Calculated properties

Formula	System	Functional	Remark	Result
bond scission of adsorbed Mo(PF3)2 that gives Mo(PF3)* and PF3* on the Si-terminated (110) surface of Mo5Si3	-	harmonic transition-state theory on RPBE//rev-vdW-DF2	a ligand is bound by another atom than usual; an earlier saddle may be higher	log10 of the reverse rate constant in s⁻¹ at 300 °C, per site at unit coverages 2.0
the reaction Si3H8* → SiH3SiH2* + SiH3* on Si-terminated NbSi2(10-12) precovered with 6.5 Br per nm²	1.53 nm² cell	harmonic transition-state theory on r2SCAN+rVV10//rev-vdW-DF2	the same calculation in rev-vdW-DF2 missed its lab check on clean surfaces' barriers; the surface itself rearranges; the layer rearranges into a higher form than its reference, and a lower one may exist; an adsorbed state may be short-lived; only an estimate, as no saddle converged	log10 of the reverse rate constant in s⁻¹ at 300 °C, per site at unit coverages -11.6
surface reaction Ru(CH3C(CH2)CH3)Cl(CO)3(ads) → RuCl(CO)3(ads) + CH3C(CH2)CH3(ads) on RuAl(110) with mixed Al/Ru termination	-	harmonic transition-state theory on rev-vdW-DF2	this method missed its lab check on barriers; the barrier may be far too high, as the path may not begin at the reactant's lowest pose	log10 of the reverse rate constant in s⁻¹ at 300 °C, per site at unit coverages 0.5
the reaction Ti(C6H6)2* → Ti(C6H6)* + C6H6* on Si/Ti-terminated Ti5Si3(0001)	-	harmonic transition-state theory on rev-vdW-DF2	this method missed its lab check on barriers; the program warned about an electronic state	log10 of the reverse rate constant in s⁻¹ at 300 °C, per site at unit coverages -7.0
the reaction SiH3OC(CH3)(CHC(CH3)(O))* → SiH2OC(CH3)(CHC(CH3)(O))* + H* on Ir(100)	-	harmonic transition-state theory on RPBE//rev-vdW-DF2	it probably has a faster way to split; the saddle is mainly another motion than the bond's breaking	log10 of the reverse rate constant in s⁻¹ at 300 °C, per site at unit coverages -4.8; log10 of the reaction probability per incident gas molecule at 300 °C -8.0
reaction ZrCp2Cl2* + AlCl2* → ZrCp2Cl* + AlCl3* on Al-terminated D023-ZrAl3(110)	-	harmonic transition-state theory on RPBE//rev-vdW-DF2	-	log10 of the reverse rate constant in s⁻¹ at 300 °C, per site at unit coverages 7.3
elementary step SiH2Cl2* → SiHCl2* + H* on NiSi(111) (Ni/Si termination, CO precoverage 8.6 nm⁻²)	1.16 nm² cell	harmonic transition-state theory on optB88-vdW//rev-vdW-DF2	the same calculation in rev-vdW-DF2 missed its lab check on clean surfaces' barriers; the layer rearranges into a higher form than its reference, and a lower one may exist; the surface itself rearranges; the barrier may be too high, as the path starts above the reactants' lowest state	log10 of the reverse rate constant in s⁻¹ at 300 °C, per site at unit coverages -0.6
the reaction SiI2N(C(CH3)(NCH(CH3)2))(CH(CH3)2)* → iPr-amd* + SiI2* on Co/Si-terminated CoSi2(110)	iPr-amd: N,N'-diisopropylacetamidinate	harmonic transition-state theory on optB88-vdW//rev-vdW-DF2	the same calculation in rev-vdW-DF2 missed its lab check on barriers; an adsorbate has partly split; further bonds break past the saddle	log10 of the reverse rate constant in s⁻¹ at 300 °C, per site at unit coverages 2.3